DFT results

When Ag6Na4RbCsP4 in P2/m is calculated with MS-PBEl (remark: doubtful: it includes the strain energy of another functional's geometry), the formation energy is -0.31 eV atom⁻¹.
When Al2Ag2STe3 in C2 is calculated with r2SCAN meta-GGA, the formation energy is -0.54 eV atom⁻¹.
When ScLa4Mg3 in P4/mmm is calculated with PET-OMat-S (machine-learned potential), the formation energy is -0.06 eV atom⁻¹.
We ran MACE-MPA-0 (machine-learned potential) on a two-dimensional (2D) nanosheet of Bi4TiHf3 in Pmmn (1L) (remark: doubtful: it includes the strain energy of another functional's geometry) and found that its formation energy is -0.13 eV atom⁻¹.
When a two-dimensional (2D) nanosheet of TiZr3Se2Te6 in P2/m (1L) is calculated with r2SCAN+D3(BJ), the formation energy is -1.02 eV atom⁻¹.
We ran PET-MAD-S 1.6 (machine-learned potential) on In3AgAu2Y2Ca in Imm2 and found that its formation energy is -0.74 eV atom⁻¹.
We ran DFT (PBEsol) on TiHfSi4 in Pmma and found that its formation energy is -0.66 eV atom⁻¹.
When PbCs2BrI3 in Immm is calculated with HSE06 hybrid DFT, the formation energy is -1.42 eV atom⁻¹.
We ran TM on Al6Ti4ZrHf3 in Imm2 (remark: doubtful: it includes the strain energy of another functional's geometry) and found that its formation energy is -0.43 eV atom⁻¹.
We ran PET-MAD-S 1.6 (machine-learned potential) on Sn2AgLa8 in C2/m (remark: doubtful: it relaxed to a cell whose proportions differ from the given one's by over 8%) and found that its formation energy is -0.41 eV atom⁻¹.
We ran RPA@r2SCAN on Y2SiS in I4_1/amd and found that its formation energy is -1.62 eV atom⁻¹.
When La2S3 in Fddd is calculated with r2SCAN meta-GGA, the formation energy is -2.43 eV atom⁻¹. Experimentally, La2S3 (phase not stated) has a formation enthalpy of -306.8 kcal/mol (298 K).